Simulation summary

formula	symmetry	system	functional	remark	ionization potential [eV]	observed
2H-S₂Sn	P3̄m1	ultrathin sheet, thickness 1 layer	PBEsol+D3(BJ)	-	6.76	S2Sn (P-3m1): ionisation energy 6.54 eV
Ga₂O₃	-	(100)-oriented slab, thickness ≈ 12 Å	RPBE+D3	-	6.87	-
Ge3SSeTe	P3m1	sheet, 1 layer	LDA	doubtful	5.72	-
O₂Si	-	(0001)-oriented slab, thickness ≈ 7 Å	PBE	-	8.43	-
N₂OSi₂(110)	Cmc2₁	film thickness 18.8 Å	PBE0	-	8.03	-
zinc-blende CdTe	F-43m	(110) surface, 6.9 Å film	r2SCAN	-	5.46	ionisation energy 5.79 eV (single crystal, (110) face, 1x1 surface)
Ge2Si	C2/c	(001) surface, 16.2 Å film, hydrogen-capped	r2SCAN	-	4.58	-
AlGaIn₂Sb₄(010)	Cm	film thickness 9.1 Å	PBE	-	4.64	-
wolframite InO₄Ta(010)	-	film thickness 17.4 Å	r2SCAN	-	7.31	-
MgO₄Zn₃(010)	Amm2	film thickness 7.9 Å	PBE+D3(BJ)	-	5.86	-
Rh2O3(II)-type Al₂O₃(100)	-	film thickness 14.2 Å	r2SCAN	-	6.41	-
SSeW	-	substitutional P impurity at the S site (P_S) in a sheet, substituted fraction x = 1/12	PBE0@PBE	doubtful	6.28	-